Calculated properties

[DFT (r2SCAN)] O vacancy occupied by a single H atom in a-InGaZnO4, charge state +1, H–Ga bond 1.73 Å, H–In bonds 2.11 and 2.45 Å, shortest H–O distance 2.56 Å (remark: a learned potential made the glass; this method's wavenumbers just missed their lab check): highest H vibrational frequency in the harmonic approximation = 1402 cm^-1, Bader charge of the hydrogen atom = -0.51 e